DFT results

We ran RPBE-D3(0) on r²SCAN+rVV10 geometries on one He atom on unsupported pristine monolayer MoS2 in the 1H phase (at the transition state for permeation) and found that its size of the largest atomic moment that opposes the main one (in its PAW sphere) is 0.17 μB and its size of the largest atomic moment (in its PAW sphere) is 0.17 μB. We ran optB88-vdW//rev-vdW-DF2 on CH2CC* + O* → CHCC* + OH* on Rh(211) (remark: the same calculation in rev-vdW-DF2 missed its lab check) and found that its activation energy relative to the separately adsorbed reactants is 1.35 eV. We ran ωB97X-D3(BJ) on gaseous GeCl3(NH2) (name: aminotrichlorogermane) and found that its Hirshfeld charge on Ge is 0.46 e, its minimum Hirshfeld charge on a single Cl atom is -0.15 e, its most positive chlorine Hirshfeld atomic charge is -0.12 e and its Hirshfeld fragment charge of the amide (NH2) ligand is -0.06 e. We ran HSE06 on r²SCAN geometries on an O atom (bonded to 2 In and 1 Ga at 1.89 to 2.20 Å) in amorphous indium-gallium oxide (1:2 In:Ga) (defect-free, melt-quenched sample 1) (remark: such values missed their lab check; a learned potential made the glass) and found that its C_Q (e²qQ/h) of ¹⁷O is 5.66 MHz. We ran HSE06 on r²SCAN geometries on the non-dissociated 60° dislocation in cubic BP in F-43m (Burgers vector 1/2⟨110⟩, line along ⟨110⟩, glide plane (111), core structure: glide set, with a 5/7 ring and a single period, dipole array with cores 16 Å apart) (remark: not checked against measurements; the cell has little or no gap, so it may not be converged; an electronic state is unsure) and found that its E/L (core + elastic), B/P core average is 2.110 eV/Å. When tetragonal ordered PtCd0.5Zn0.5 in P4/mmm is calculated with DFT-PBEsol (remark: not checked against measurements), the ballistic conductance per unit area across the (001) plane is 0.753 ×10¹⁵ S/m², the ballistic conductance per unit area across the (100) plane is 0.652 ×10¹⁵ S/m², the ballistic conductance per unit area across the (110) plane is 0.592 ×10¹⁵ S/m², the ballistic conductance per unit area across the (101) plane is 0.639 ×10¹⁵ S/m², the ballistic conductance per unit area across the (111) plane is 0.613 ×10¹⁵ S/m² and the mean ballistic G/A, averaged over all planes is 0.659 ×10¹⁵ S/m². When a surface Si atom (bonded to H and 2 Si, and to C of the adsorbate; 1.4 Å below the adsorbate-free surface's top heavy atom) beside reacted MeCHO (inserted into a surface Si-Si bond) on Si(100)-(2×1) with every dimer capped by one OH and one H, the OH groups aligned on one side of the row (θ = 0.85 nm⁻²) is calculated with r²SCAN+rVV10 (remark: other products may be lower), the Si-H bond distance is 1.50 Å, the length of the shortest silicon–silicon bond is 2.34 Å, the maximum Si–Si bond length is 2.36 Å and the Si(surface)-C(adsorbate) bond distance is 1.93 Å. We ran HSE06 on r²SCAN geometries on a Zn atom (neighbours O at 1.97, 1.99 and 2.05 Å; H at 1.63 Å; nearest metal Zn at 2.85 Å; 1.63 Å from the defect) at an O vacancy holding two H (charge 0; as two H on metals; the missing O was bonded to 1 In, 1 Ga and 2 Zn; nearest metals Zn at 2.0 Å, Zn at 2.0 Å, Ga at 2.5 Å, In at 2.8 Å and Zn at 3.1 Å) in amorphous In-Ga-Zn oxide (In:Ga:Zn = 2:1:2) (remark: such values missed their lab check; a learned potential made the glass; includes a lasting rearrangement of the glass) and found that its ⁶⁷Zn quadrupole coupling C_Q (eQV_zz/h) is 27.1 MHz and its quadrupole asymmetry parameter η is 0.30. We ran PBE0-D3(BJ)/SMD//B3LYP-D4 with 12 explicit outer waters on the aqueous equilibrium [GaCl3(H2O)] + Cl⁻ ⇌ [GaCl4]⁻ + H2O (remark: the same calculation in ωB97M-V/SMD missed its lab check; the method's mean absolute error on like measurements is 2.2 log units) and found that its log stability constant (log₁₀ K) at 25 °C is -4.1. We ran ωB97M-V/C-PCM//B3LYP-D4 on Si–N bond rupture upon HCl attack on the silicon nitride model compound SiF3-NHSiH3 in aqueous media (1 M pre-complexed etchant, +3 explicit H2O, associative route) (remark: this method missed its lab check) and found that its Gibbs free energy of the product complex relative to the separated reactants at 25 °C is -27.4 kJ/mol. When a Si dangling bond (backed by three O) near the interface of SiO2 on Si(001) (model 4) (3.8 Å into the amorphous SiO2 from interface 1, total charge 0, reaction: Si• + H2 → Si-H + H) is calculated with LC-ωPBE (remark: one path at one site in one model; the same calculation in HSE06 missed its lab check), the EIS relative to neutral DB + H2(g) is 0.20 eV, the energy of the transition state with respect to the neutral dangling bond plus free H2 is 0.63 eV, the relative energy of the final state (zero: separated neutral dangling bond and H2 gas molecule) is 0.37 eV and the ΔE(∞), reactants and products each at infinite separation is 0.23 eV. We ran DFT (LDA) on wurtzite AlN with La on 8.33% of the cation sites ((0001) film at -1% biaxial strain, one quasi-random Al44La4N48 cell, single domain) (remark: not checked against measurements) and found that its elastic stiffness C11 is 340 GPa, its elastic stiffness C12 is 153 GPa, its elastic stiffness C13 is 117 GPa, its elastic stiffness C33 is 347 GPa and its elastic stiffness C44 is 88 GPa. When rutile TiO2 with 2 Sc for Ti and 1 W for Ti in 8 formula units (lowest arrangement found, stress-free, space group Imm2) is calculated with r²SCAN+rVV10 (remark: not checked against measurements), the effective coordination number of Sc is 5.9, the largest Sc displacement magnitude u_max from ideal positions is 0.09 Å, the average length of the bonds to tungsten is 1.898 Å, the shortest W–X bond (X = any bonded atom) is 1.822 Å, the effective coordination number of W is 5.6 and the largest W displacement magnitude u_max from ideal positions is 0.13 Å. When the etch step *In + *OH + HCl(g) → *In-Cl + H2O(g) (HCl turning OH into H2O, with its Cl going to In; once the site has reacted with 1 HCl) on clean amorphous InGaZnO4 surface (A = 1.16 nm² per surface cell) is calculated with HSE06-D3(BJ)//r²SCAN+rVV10 (remark: not checked against measurements; one patch of a glass that a learned potential made; other bonds change too; the reference surface relaxed to a lower form), the reaction energy at infinite separation of both reactants and products is -0.28 eV, the energy of reaction from the isolated reactants to the adsorbed products, without desorption is -1.48 eV and the E_des(product) is 1.20 eV. We ran RPBE on r²SCAN+rVV10 geometries on one Cr atom on a free-standing octahedral (1T) PtSe2 monolayer missing one Se atom from the upper face and a nearest Se atom from the lower face (remark: the same calculation in r2SCAN+rVV10 missed its lab check; may not be converged) and found that its energy of the transition state for crossing the sheet, with the free atom as zero is -2.52 eV and its transition-state energy of through-layer migration, adatom on the pristine layer as reference is -1.40 eV. We ran PBE0-D3(BJ) on the gas-phase reaction Zr(NHMe)4 → Zr(NHMe)3 + NHMe and found that its d_reactant(Zr-N), leaving ligand is 2.054 Å, its total Wiberg-Mayer bond index to the leaving ligand is 0.95, its relaxed bond force constant k_relaxed for the bond that dissociates is 272 N/m, its Q_Bader(L), L = leaving ligand, reactant geometry is -0.61 e and its bond snapping energy (electronic, unrelaxed fragments) is 414 kJ/mol. When Cr incorporated on the Hf sublattice in m-HfO2 (charge +1, spin 1/2, about C1 symmetry, nucleus: O with 1 Cr at 1.64 Å and 2 Hf at 2.40 to 2.52 Å, 1.64 Å from the atom with the most spin) is calculated with r²SCAN on HSE06 geometries, the ¹⁷O CQ is 1.04 MHz and the Voronoi spin population of the atom is -0.138 electrons. We ran transition-state theory on r²SCAN+rVV10 on the reaction [CH3S]* + MoO2Cl2 → Cl* + [CH3S]MoO2Cl at a full inhibitor layer of methanethiol (bound by MeSH → CH3S* + ½ H2; 7.8 per nm²) on bare Mo(110) (1.54 nm² cell, gas at 10 Pa) (remark: not checked against measurements; an unconfirmed saddle; the adsorbed precursor is ionized, so this holds only at about one per cell; with estimated vibrations) and found that its log10 of the pre-exponential factor for the reaction from the adsorbed state in s⁻¹ at 400 °C is 11.5 and its lg(k/s⁻¹) for the reaction starting from the adsorbed state, 400 °C is -3.2. We ran CCSD(T)//ωB97X-D3(BJ) on the gas-phase ion-pair formation e⁻ + AsH2Me → AsHMe⁺ + H⁻ + e⁻ (remark: not checked against measurements) and found that its thermochemical onset at 0 K is 10.86 eV. When an O atom (neighbours Ga at 1.82 Å (which has 4 O), Zn at 1.90 Å (5 O), Zn at 2.03 Å (4 O), Zn at 2.22 Å (5 O)) in amorphous In-Ga-Zn oxide (In:Ga:Zn = 1:1:2) (defect-free, quenched sample 4, 1 eV broadening, energy scale calibrated to ZnO's measured peak) is calculated with LAK with a full core hole on r²SCAN geometries (remark: such values missed their lab check; a learned potential made the glass), the oxygen K-edge XAS onset (0.25 Mb cross-section threshold) is 532.27 eV, the normalized first moment of the O K-edge XAS spectrum over 528–548 eV is 538.89 eV, the 1st peak energy in O K-XANES (of 3 peaks) is 534.9 eV, the energy position of oxygen K-edge XANES peak 2 of 3 is 538.3 eV and the position of the 3rd of 3 oxygen K-edge X-ray absorption peaks is 543.8 eV. We ran ωB97M-V/SMD//B3LYP-D4 with 12 explicit outer waters on the dissociation of [MoO2(C4H4O6)(OH)(H2O)]⁻ into [MoO2(C4H3O6)(OH)(H2O)]²⁻ and H⁺ in water (ligand, in any protonation state: L-tartrate) (remark: this method missed its lab check; the method's mean absolute error on like measurements is 1.6 log units) and found that its acid dissociation constant (pKa) at 25 °C is 0.2 and its standard Gibbs free energy of reaction at 25 °C is 1.3 kJ/mol. When B incorporated on the Si sublattice paired with C incorporated on the Si sublattice in quartz (SiO2) in P3221 (C1 geometry, q = 0) is calculated with DFT-r2SCAN, the d_min(C–O) at the defect is 1.199 Å, the mean separation of the defect's boron atom from 3 neighbouring oxygen atoms is 1.368 Å and the total magnetic moment (spin contribution) is 1 μB. When Cu incorporated on the Zr sublattice in polar orthorhombic ZrO2 is calculated with r²SCAN with HSE06 band edges (remark: this method missed its lab check), the lowest stable defect charge state is -3 e. We ran optB88-vdW//r²SCAN+rVV10 on a full inhibitor layer of (dimethylamino)trimethylsilane (bound by SiMe3(NMe2) + H* → SiC3H9* + C2H7N) on a-TiO2 with a surface OH coverage of 4.1 per nm² (inhibitor coverage 3.4 nm⁻² (molecules), 1.46 nm² cell) (remark: r2SCAN+rVV10 missed its lab check on layers' densities and losses; one patch of a glass that a learned potential made) and found that its mean ΔE_rxn per molecule is -1.13 eV and its reaction energy of re-inserting the least stable molecule into the layer is -1.09 eV.